First-principles data

| compound | space group | system | functional | remark | result |
|---|---|---|---|---|---|
| antiperovskite Ti3InC | Pm-3m | - | revPBE | - | density of states within about 0.2 eV of the Fermi level 0.714 states/eV per atom |
| YZn3 | Fm-3m | at 3 GPa | rSCAN | - | density of states within about 0.2 eV of the Fermi level 0.249 states/eV per atom; mean Fermi velocity 9.833 10⁵ m/s |
| WC-type NbN | P-6m2 | at 8 GPa | PBE | - | density of states within about 0.2 eV of the Fermi level 0.113 states/eV per atom |
| TiWAl | Fmm2 | - | LDA | - | density of states within about 0.2 eV of the Fermi level 0.833 states/eV per atom |
| PbCdS2 | P4/mmm | - | rVV10 | - | density of states within about 0.2 eV of the Fermi level 0.145 states/eV per atom; shear modulus (Hill average) 28.90 GPa; Young's modulus (Hill average) 74.68 GPa; elastic constant C11 97.06 GPa; elastic constant C12 55.09 GPa; elastic constant C13 27.58 GPa |
| ordered Ta0.5Nb0.5N | P3m1 | - | r2SCAN | - | density of states within about 0.2 eV of the Fermi level 0.227 states/eV per atom; mean Fermi velocity 3.341 10⁵ m/s |
| Hf2V2Si3Ge | Pm | +2.4% biaxial strain in the (001) plane, other dimensions held | PBE | - | density of states within about 0.2 eV of the Fermi level 0.635 states/eV per atom; energy relative to the unstrained cell 18.70 meV/atom; mean in-plane stress, positive in tension 7.474 GPa |
| MgCuBi | P4/nmm | - | PBE+D4 | doubtful: the cell isn't fully relaxed | density of states within about 0.2 eV of the Fermi level 0.243 states/eV per atom |